Simulation summary

At the HSE03 level, B2 Co1 Fe2 (space group P2/m) (remark: doubtful: the cell isn't fully relaxed) shows a D(E) averaged from about 0.4 eV below to about 0.4 eV above EF of 0.329 states/eV per atom, a spin polarisation of the electronic states near the Fermi level of -50.90 % and a largest single-site spin moment (m_max) of 3.017 Bohr magnetons.